Simulation summary

TiWRu2Si4 (P2/m)
functional: mBEEF
remark: doubtful: it includes the strain energy of another functional's geometry
formation energy: -0.4 eV per atom

C₆H₆N₂O₂Te (P-1, #2)
functional: HSE06+D3(BJ)
computed smallest direct gap: 3.043 eV
hole mass (harmonic mean over directions): 2.100 m_e

Al₂YLaO₆ (P4/mmm, #123)
functional: SevenNet-0 (machine-learned potential)
volume: 11 Å³ per atom

Sr4P2ClI (R-3m)
functional: PBEsol
electron effective mass: 0.43 electron masses

CaY2O4 (Fd-3m)
functional: CAM-B3LYP
computed smallest direct gap: 9.025 eV
shear modulus (Hill average): 53.82 GPa
Young's modulus (Hill average): 140.7 GPa
elastic constant C11: 173.5 GPa
elastic constant C12: 95.43 GPa
elastic constant C44: 66.73 GPa

Al6Se5S (P3m1)
functional: PET-OMAD-S+D3(BJ) (machine-learned potential)
shear modulus (Hill average): 21.12 GPa
Young's modulus (Hill average): 53.65 GPa
elastic constant C11: 93.78 GPa
elastic constant C12: 30.69 GPa
elastic constant C13: 15.38 GPa
elastic constant C33: 55.69 GPa

C₆H₈O₄ (P1, #1), at 2 gigapascals
functional: rVV10
computed smallest direct gap: 3.074 eV

Ti₄O₅ (I4/m, #87), [001] axis strained uniaxially by +2%
functional: HSE12s
computed band gap: 0.0 eV

Ni₃Cu₅ (Cmmm, #65)
functional: optB88-vdW
computed band gap: 0.0 eV

MoCo7 (P-6m2)
functional: optB86b-vdW
formation energy: 0.0 eV per atom

Ni₄LiSb₂ (R-3m, #166)
functional: HISS
remark: doubtful: it relaxed to a cell whose proportions differ from the given one's by over 8%
density of states within about 0.2 eV of the Fermi level: 0.374 states/eV per atom

Ni₆PdFe₅ (Cmmm, #65)
functional: EAM (force field)
bulk modulus: 143 GPa

Ti₃Co₂Ge₄ (C2/m, #12)
functional: PBEsol
mean distance from the Ti site to its first shell of neighbours: 2.768 Å

hcp iron (P6₃/mmc, #194), +3.6% [11-20]/[1-100] shear strain
functional: AM05
density of states within about 0.2 eV of the Fermi level: 1.188 states/eV per atom
mean Fermi velocity: 3.648 10⁵ m/s

Ga₃AlTe₃Se (Cm, #8)
functional: rev-vdW-DF2
remark: doubtful: it relaxed to a cell whose proportions differ from the given one's by over 8%
hole mass (harmonic mean over directions): 0.189 m_e

InCr₆Si (Pm-3, #200), +2% biaxial (001) strain at constant perpendicular cell length
functional: r2SCAN
computed band gap: 0.0 eV